In experiments on TiO2 (phase not stated), the electron affinity is 4 eV. We ran WC on the (010) surface of brookite TiO2 (Pbca) (4.6 Å film) and found that its EA is 4.87 eV.
We ran LDA on monoclinic ordered Sc0.375In0.375Al0.125Ga0.125N (Cm) and found that its mean atomic volume is 10.9 Å3/atom.
When rhombohedral ordered Cd0.5Hg0.5S0.5Te0.5 (11-20) (R3m) (4.4 Å film) is calculated with PET-OMat-S (machine-learned potential), the γ_surf is 0.09 J m-2.
When rhombohedral Mo2P2O (R-3m) is calculated with PET-MAD-S 1.6 (machine-learned potential) (remark: without LO-TO splitting), the highest phonon wavenumber at q = 0 (without LO–TO splitting) is 625 1/cm.
We ran rev-vdW-DF2 on a sheet of Ga6Te3Se2S (remark: doubtful: it includes the strain energy of another functional's geometry) and found that its formation energy from the elements is -0.38 eV per atom.
When a neutral selenium monovacancy (VSe) in rock-salt lead monoselenide (Fm-3m) (32-atom cell, Se-rich) is calculated with rev-vdW-DF2 (remark: doubtful), the defect formation energy is 2.27 eV.
When a sheet of SnGe2Sb6Te12 is calculated with GGA-PBEsol, the EA is 4.10 eV.
When a neutral tin monovacancy (VSn) in a sheet of BiSnSbTe4 (28-atom cell) is calculated with GGA-PBE (remark: doubtful), the workfunction is 5.15 eV.
When triclinic WTa2HfO8 (P-1) is calculated with optB88-vdW, the formation energy from the elements is -2.89 eV per atom.
When a sheet of monoclinic SnTiSe4 (P2/m) (2 layers) is calculated with GGA-PBEsol, the near-Fermi-level density of states (DOS, window half-width ≈ 0.2 eV) is 0.229 states/eV per atom.
When monoclinic Al2B3P5 (010) (Cm) (3.4 Å film) is calculated with HSE06@PBE, the calculated minimum direct band gap is 2.444 eV.
When substitutional molybdenum on the niobium site (MoNb) in L21 AlNi2Nb (1 in 8) is calculated with GGA-PBEsol, the lattice constant a is 5.914 Å, the mean distance between the dopant and its 8 nearest neighbours is 2.549 Å and the relative change in volume per atom is -0.527 %.